TASK gives interstitial H near the interface of nitrided SiO2 on Si0.75Ge0.25(110) strained to Si (9.5 Å into the Si0.75Ge0.25 from interface 1, bonded to 2 Si at charge +1, bonded to 1 Si at charge -1) (remark: one site in one model; a metastable level in HSE06; the same calculation in HSE06 missed its lab check) a trap energy E_T − E_V for the +1/0 transition, with respect to the Si0.75Ge0.25 valence band of 0.51 eV and a trap energy E_T − E_V for the 0/-1 transition, with respect to the Si0.75Ge0.25 valence band of 0.22 eV.